Q: What does PBEsol give for the (1 1 0) surface plane of Heusler Co2FeGe (4.0 Å slab)?
A: The total magnetic moment per atom is 1.29 Bohr magnetons per atom.

Task: estimate the r²SCAN result for the (0 1 0) surface plane of ordered AlP0.2As0.6Sb0.2 in Cm (8.1 Å slab).
Answer: average nearest-neighbor distance ⟨dNN⟩ 2.417 Å, height difference between the highest and lowest nuclei in the film 7.128 Å and smallest interatomic separation 2.317 Å